| Compound | System | Theory | Remark | Result |
|---|---|---|---|---|
| the reaction MoCl4* + SiI3* → MoCl3* + SiClI3* on Si-terminated tetragonal MoSi2(112) | - | RPBE//rev-vdW-DF2 | this method puts whole depositions too far uphill; an adsorbate has partly split | ΔE_rxn (species adsorbed separately) -1.72 eV |
| methylated a-SiO2 slab modeling SiOCH, bearing 2.8 Si-CH3 groups and 1.4 OH groups per nm² | reaction O-H* + Ru(tmm)(CO)3 → O-Ru(CO)3(tmm·H)* (Ru(tmm)(CO)3 = tricarbonyl(trimethylenemethane)ruthenium), simulation cell cross-section 1.45 nm² | HSE06-D3(BJ)//r2SCAN+rVV10 | not checked against measurements; one patch of a glass that a learned potential made; the slab may have a lower form | ΔE_rxn (separated reactants → adsorbed products) -0.82 eV |
| decomposition of surface-bound CH3C(CH)(CH3)NH2 to surface-bound CH3C(C)(CH3)NH2 and hydrogen adatom on Ru(0001) | - | r2SCAN+rVV10//rev-vdW-DF2 | not checked against measurements | ΔE_rxn (species adsorbed separately) -0.64 eV |
| Si(100)-(2×1) passivated with one F per dimer atom (two per dimer) | etch step (*Si)SiF3 + F(g) → *Si• + SiF4(g) (F• breaking the last Si-Si back bond; once the site has reacted with 2 F2), 1.18 nm^2 surface supercell | HSE06-D3(BJ)//r2SCAN+rVV10 with a ωB97M-V cluster correction | not checked against measurements | ΔEr from isolated reactants to desorbed products -4.34 eV |
| CCCC* → 2 C2* on Mo(321) | - | rev-vdW-DF2 | not checked against measurements | ΔE_rxn (species adsorbed separately) -1.00 eV |
| surface step RhF6* + Zn* → RhF5* + ZnF* on the (111) face of rhodium | - | optB88-vdW//rev-vdW-DF2 | this method puts whole depositions too far uphill | ΔE_rxn (species adsorbed separately) -1.73 eV |
| the reaction Ni(CH2CHCH2)* → Ni(CH2CCH2)* + H* on Si-terminated NiSi2(111) | - | r2SCAN+rVV10//rev-vdW-DF2 | this method puts whole depositions too far uphill | ΔE_rxn (species adsorbed separately) 0.78 eV |
| splitting of adsorbed IrF into iridium and fluorine adatoms on the (111) face of iridium already covered with 16.5 silicon atoms per square nanometer | cell cross-section 1.03 nm^2 | RPBE//rev-vdW-DF2 | this method puts whole depositions too far uphill; the surface itself rearranges; the layer rearranges into a lower form than its reference; the layer has a lower arrangement that the search missed; the layer is metastable | ΔE_rxn (species adsorbed separately) -1.46 eV |
| bare Cu(111) | reaction HfCpCl3 → HfCl3* + C5H5* (HfCpCl3 = trichloro(cyclopentadienyl)hafnium), 0.88 nm² cell | RPBE//r2SCAN+rVV10 | not checked against measurements | ΔE_rxn (separated reactants → adsorbed products) 1.43 eV |
| the reaction WO2F2* → WOF2* + O* on W(110) | - | optB88-vdW//rev-vdW-DF2 | this method puts whole depositions too far uphill | ΔE_rxn (species adsorbed separately) -0.56 eV |
| N–Si bond cleavage in adsorbed SiN, leaving N* and Si*, on Al3Sc(111) with mixed Al/Sc termination | - | optB88-vdW//rev-vdW-DF2 | not checked against measurements | ΔE_rxn (species adsorbed separately) -0.24 eV |
| bare Co(0001) | reaction [C6H5N]H* + Hf(NMe2)4 → [C6H5N]Hf(NMe2)3* + HNMe2 (Hf(NMe2)4 = tetrakis(dimethylamido)hafnium) at a full inhibitor layer of aniline (bound by aniline → C6H6N* + ½ H2; 2.0 per nm²), 1.47 nm² cell | r2SCAN+rVV10 | not checked against measurements; the separated products may be too high | overall energy change of reaction from isolated reactants to isolated products -0.60 eV |
| amorphous porous organosilicate (SiCOH) with a 2:3 molar ratio of methyl groups to silicon (Si27C18O45H54 structural model) | reaction Si-CH3 + H2O → Si-OH + CH4 of one molecule with one Si-CH3 bond, attack at the Si of one SiO3C1 unit, 1.83 Å bond picked for low saddle-point energy, leaving C attached to 3 H and 1 Si at 110°, 110° and 112° to this bond | rev-vdW-DF2 on r2SCAN+rVV10 geometries | the same calculation in r2SCAN+rVV10 missed its lab check on reaction energies; the glass is a bond-switching model | final-state energy relative to the free reactant molecule and pristine glass (by-product in the gas phase, negative if exoergic) -1.03 eV |
| GaN(10-10) passivated with a single OH on every outermost Ga and a single H on every outermost N | etch step *Ga + *OH + HF(g) + HF(g) → *Ga-F + HF(g) + H2O(g) (HF turning OH into H2O, with a second HF as the proton's relay), supercell cross-section 0.99 nm² | RPBE//r2SCAN+rVV10 | not checked against measurements | relative energy of the separated products (separated reactants = 0) -0.32 eV; energy of the adsorbed products relative to the separated reactants -0.47 eV; total desorption energy of the two gaseous products 0.15 eV |
| NH3* + F* -> NH2* + HF* step on the Al-terminated θ-CuAl2(001) slab | - | r2SCAN+rVV10//rev-vdW-DF2 | not checked against measurements | ΔE_rxn (species adsorbed separately) 1.05 eV |
| surface reaction Ta(NH2)Cl(a) → Ta(NH2)(a) + Cl(a) on the N termination of ε-TaN(10-11) | - | r2SCAN+rVV10//rev-vdW-DF2 | this method puts whole depositions too far uphill | ΔE_rxn (species adsorbed separately) 0.25 eV |